First-principles data

* TiAl3 (I4/mmm), interstitial B, most stable site, B taken from α-rhombohedral B: PBEsol on rescaled r2SCAN geometries (remark: not checked against measurements) E_sol (no ZPE) 0.95 eV